Computed values

When the reaction MoO2Cl2 → MoOCl2* + O* at a full inhibitor layer of (dimethylamino)trimethylsilane (bound by SiMe3(NMe2) → SiC5H14N* + ½ H2; 2.0 per nm²) on clean Rh(111) surface (0.99 nm² cell) is calculated with r2SCAN+rVV10 (remark: not checked against measurements; r2SCAN+rVV10's magnetism here may be an artefact; the inhibitors move aside, over an unknown barrier), the energy of the transition state with respect to the separated reactants is -0.71 eV, the ETS − EIS, with the adsorbed state as initial state (IS) is 1.41 eV, the inhibitor-induced shift in transition-state energy (inhibited minus uninhibited surface, each at its best site) is 0.92 eV and the ΔE, separated reactants → adsorbed products is -1.60 eV.

We ran transition-state theory on r2SCAN+rVV10 on the reaction [C6H6N]* + LaCp3 → C5H5* + [C6H6N]La(C5H5)2 (LaCp3 = tris(cyclopentadienyl)lanthanum) at a full inhibitor layer of aniline (bound by aniline + OH* → C6H6N* + H2O; 4.2 per nm²) on amorphous HfO2 with 6.7 OH per nm² (1.19 nm² cell, gas at 10 Pa) (remark: not checked against measurements; from a constrained structure, not a true saddle; one patch of a glass that a learned potential made; the constraint may raise the top; with estimated vibrations) and found that its Arrhenius parameter Ea for the rate constant from the adsorbed state at 250 °C is 2.25 eV, its log₁₀ of the Arrhenius prefactor for the surface reaction starting from the adsorbed state, in s⁻¹, at 250 °C is 11.5, its log10[k(250 °C)/s⁻¹] for the adsorbed precursor state reacting is -10.1, its log10 of the reverse rate constant in s⁻¹ at 250 °C is 3.6 and its lg of the reactive collision probability at the surface at 250 °C is -19.6.

We ran transition-state theory on rev-vdW-DF2//r2SCAN+rVV10 on the reaction MoCl5 → MoCl4* + Cl* at a full inhibitor layer of butanethiol (bound by BuSH + OH* → C4H9S* + H2O; 5.8 per nm²) on hydroxylated hexagonal La2O3(0001) slab with a surface OH concentration of 10.0 nm⁻² (1.20 nm² cell, gas at 10 Pa) (remark: not checked against measurements; a structure isn't fully relaxed; a surface atom is drawn up, over an unknown barrier; from a constrained structure, not a true saddle; the slab has a lower form; the surface has many forms, and lower ones may exist; with estimated vibrations) and found that its log10[k(400 °C)/s⁻¹] for the adsorbed precursor state reacting is -18.0.

We ran transition-state theory on r2SCAN+rVV10 on the reaction Mo(cht)(CO)3 → Mo(cht)(CO)2* + CO* (Mo(cht)(CO)3 = tricarbonyl(cycloheptatriene)molybdenum) at a full inhibitor layer of butanethiol (bound by BuSH → C4H9S* + ½ H2; 6.1 per nm²) on clean W(110) surface (1.48 nm² cell, gas at 10 Pa) (remark: not checked against measurements; from a constrained structure, not a true saddle; its electronic state is in doubt; the inhibitors move aside, over an unknown barrier; with estimated vibrations) and found that its log₁₀ of the Arrhenius prefactor for the surface reaction starting from the adsorbed state, in s⁻¹, at 250 °C is 9.7 and its log10[k(250 °C)/s⁻¹] for the adsorbed precursor state reacting is -65.3.

We ran transition-state theory on optB88-vdW//r2SCAN+rVV10 on the reaction MoF6 → MoF5(Cl)* + F* (in which the surface's Si-Cl bond parts, with what it took from the surface in brackets) on (0001) face of beta-Si3N4 with a mixed termination of 6.0 Cl and 6.0 NH per square nanometre (1.50 nm² cell, gas at 10 Pa) (remark: r2SCAN+rVV10 missed its lab check on sticking probabilities; a product has no bond to the surface, and might desorb) and found that its log10 of the net turnover frequency in s⁻¹ at 150 °C, neglecting competing reactions is -18.2, its log10 of the net turnover frequency in s⁻¹ at 250 °C, neglecting competing reactions is -14.8, its log10 of the net turnover frequency in s⁻¹ at 350 °C, neglecting competing reactions is -12.5 and its log10 of the net turnover frequency in s⁻¹ at 450 °C, neglecting competing reactions is -10.8.

We ran transition-state theory on rev-vdW-DF2//r2SCAN+rVV10 (no better than guessing on published processes) on the initial uptake of tricarbonyl(2,3-dimethylbutadiene)ruthenium with no inhibitor on clean ruthenium (0001) versus OH-terminated amorphous InGaZnO4 (6.9 OH/nm²) (precursor at 10 Pa) (remark: this method missed its lab check on sticking probabilities; first steps on ideal surfaces, not a film's selectivity; one patch of a glass that a learned potential made; the limits are for a further step that takes 1 s or no time; the slab has a lower form; this approach missed its lab check on selectivity; uptake on Ru(0001) may be too high) and found that its lower limit of log10 of the uptake-rate ratio Ru(0001)/InGaZnO4 at 150 °C is 9.4, its lower limit of log10 of the uptake-rate ratio Ru(0001)/InGaZnO4 at 250 °C is 8.8, its lower limit of log10 of the uptake-rate ratio Ru(0001)/InGaZnO4 at 350 °C is 8.4, its upper end of the range of log10(rate on Ru(0001) / rate on InGaZnO4) for uptake at 150 °C is 14.6, its upper end of the range of log10(rate on Ru(0001) / rate on InGaZnO4) for uptake at 250 °C is 13.1 and its upper end of the range of log10(rate on Ru(0001) / rate on InGaZnO4) for uptake at 350 °C is 11.8.

We ran transition-state theory on HSE06-D3(BJ)//r2SCAN+rVV10 on the reaction MoOCl3* + H2 → MoHOCl2* + HCl on hydroxylated monoclinic ZrO2(-111), with 4.5 bridging OH per nm², carrying the product of O-H* + MoOCl4 → O-MoOCl3* + HCl (1.33 nm² cell, gas at 10 Pa) (remark: not checked against measurements) and found that its Arrhenius parameter Ea for the rate constant from the adsorbed state at 250 °C is 1.21 eV, its log10[k(250 °C)/s⁻¹] for the adsorbed precursor state reacting is -0.1, its log10 of the reverse rate constant in s⁻¹ at 250 °C is 9.5 and its lg of the reactive collision probability at the surface at 250 °C is -13.2.

When the reaction C2F3O2* + H2 → CF3COOH + H* at a full inhibitor layer of CF3COOH (bound by CF3COOH + OH* → C2O2F3* + H2O; 3.4 per nm²) on amorphous SiO2 with 4.1 OH per nm² (1.45 nm² cell) is calculated with rev-vdW-DF2//r2SCAN+rVV10 (remark: r2SCAN+rVV10 missed its lab check on layers' densities and losses; one patch of a glass that a learned potential made; the slab has a lower form), the ETS − EIS, with the adsorbed state as initial state (IS) is 1.81 eV, the energy of the transition state with respect to the separated reactants is 1.70 eV, the ΔE, separated reactants → adsorbed products is 0.51 eV, the reaction energy from the separated reactants to the separated products is 0.88 eV and the E_des of the gaseous product is 0.37 eV.

When the reaction MoCl5 → MoCl4* + Cl* at a full inhibitor layer of ethanol (bound by EtOH + OH* → C2H5O* + H2O; 3.4 per nm²), less one molecule per cell, on amorphous WO3 with 4.1 OH per nm² (a model of tungsten's native oxide) (1.46 nm² cell, gas at 10 Pa) is calculated with transition-state theory on optB88-vdW//r2SCAN+rVV10 (remark: not checked against measurements; a lower path may exist; one patch of a glass that a learned potential made; the product can fall back, so it assumes a further step that takes 1 s; the top may be a constrained point on the way into the layer; with estimated vibrations), the log10 of the net turnover frequency in s⁻¹ at 250 °C, neglecting competing reactions is -3.3, the log10 of the net turnover frequency in s⁻¹ at 400 °C, neglecting competing reactions is -5.6 and the log10 of the net turnover frequency in s⁻¹ at 550 °C, neglecting competing reactions is -7.0.

We ran rev-vdW-DF2//r2SCAN+rVV10 on RuO4 adsorbed on clean Ru(10-10) surface (0.92 nm² cell) (remark: this method missed its lab check on desorption; a bond of the adsorbed molecule is much longer than in the gas; its electronic state is in doubt; r2SCAN+rVV10's magnetism here may be an artefact) and found that its molecular adsorption energy (negative if bound) is -7.13 eV.

We ran transition-state theory on r2SCAN+rVV10 on the reaction Mo(CO)6 → Mo(CO)5* + CO* at a full inhibitor layer of trichloro(propyl)silane (bound by Si(nPr)Cl3 → SiC3H7Cl2* + Cl*; 1.7 per nm²), less one molecule per cell, on clean (100)-oriented TiN surface (1.78 nm² cell, gas at 10 Pa) (remark: not checked against measurements; its electronic state is in doubt; with estimated vibrations) and found that its Arrhenius parameter Ea for the rate constant from the adsorbed state at 250 °C is 0.86 eV, its log₁₀ of the Arrhenius prefactor for the surface reaction starting from the adsorbed state, in s⁻¹, at 250 °C is 13.1, its log10[k(250 °C)/s⁻¹] for the adsorbed precursor state reacting is 4.8, its log10 of the reverse rate constant in s⁻¹ at 250 °C is 11.6 and its lg(rf / s⁻¹) per site, reverse reaction excluded, T = 250 °C is 2.7.

We ran transition-state theory on rev-vdW-DF2//r2SCAN+rVV10 on the reaction HfCl4 → HfCl3* + Cl* at a full inhibitor layer of butanethiol (bound by BuSH → C4H9S* + H*; 3.6 per nm²) on CoSi2(111) (bare, Si-Co-Si termination) (1.10 nm² cell, gas at 10 Pa) (remark: not checked against measurements; an unconfirmed saddle; the product can fall back, so it assumes a further step that takes 1 s; with estimated vibrations) and found that its log10 of the net turnover frequency in s⁻¹ at 150 °C, neglecting competing reactions is -16.2, its log10 of the net turnover frequency in s⁻¹ at 250 °C, neglecting competing reactions is -15.6 and its log10 of the net turnover frequency in s⁻¹ at 350 °C, neglecting competing reactions is -15.2.

When the reaction Co(CO)3(NO) → Co(CO)2(NO)* + CO* on clean Co(0001) surface (0.84 nm² cell, gas at 10 Pa) is calculated with transition-state theory on rev-vdW-DF2//r2SCAN+rVV10 (remark: this method missed its lab check on sticking probabilities), the log10[k(250 °C)/s⁻¹] for the adsorbed precursor state reacting is 12.0.

When the reaction Ru(tmm)(CO)3 → C7H5O3Ru* + H* (by C-H scission, and then H2O leaves to the gas; Ru(tmm)(CO)3 = tricarbonyl(trimethylenemethane)ruthenium) at a full inhibitor layer of butylphosphonic acid (bound by BuPO3H2 → PC4H10O3* + H*; 2.8 per nm²) on wurtzite CoO(0001) with 5.7 bridging OH per nm² (a model of cobalt's native oxide) (1.40 nm² cell, gas at 10 Pa) is calculated with transition-state theory on optB88-vdW//r2SCAN+rVV10 (remark: not checked against measurements; from a constrained structure, not a true saddle; the highest top is that of the by-product's leaving; this method nearly closes the oxide's gap; with estimated vibrations), the log10[k(250 °C)/s⁻¹] for the adsorbed precursor state reacting is -14.9.

We ran transition-state theory on r2SCAN+rVV10 on the reaction Hf(OiPr)4 → HfC12H28O4(H)* (in which the surface's Si-H bond parts, with what it took from the surface in brackets; Hf(OiPr)4 = tetraisopropoxohafnium) on Si(100) (2×1) reconstructed surface with every dimer atom capped by one H (2.36 nm² cell, gas at 10 Pa) (remark: this method missed its lab check on sticking probabilities; other bonds change too; the product can fall back, so it assumes a further step that takes 1 s; with estimated vibrations) and found that its log10 of the net turnover frequency in s⁻¹ at 150 °C, neglecting competing reactions is -11.5, its log10 of the net turnover frequency in s⁻¹ at 250 °C, neglecting competing reactions is -12.5, its log10 of the net turnover frequency in s⁻¹ at 350 °C, neglecting competing reactions is -13.2 and its log10 of the net turnover frequency in s⁻¹ at 450 °C, neglecting competing reactions is -13.7.

When the reaction Ru(tmm)(CO)3 → Ru(tmm)(CO)2* + CO* (Ru(tmm)(CO)3 = tricarbonyl(trimethylenemethane)ruthenium) at a full inhibitor layer of imidazole (bound by imidazole → C3H3N2* + ½ H2; 6.1 per nm²) on clean Cu(111) surface (1.48 nm² cell, gas at 10 Pa) is calculated with transition-state theory on rev-vdW-DF2//r2SCAN+rVV10 (remark: not checked against measurements; a higher saddle may lie on the way; a product has no bond to the surface, and might desorb; a surface atom is drawn up, over an unknown barrier; from a constrained structure, not a true saddle; with estimated vibrations), the log10 of the reverse rate constant in s⁻¹ at 250 °C is 3.4.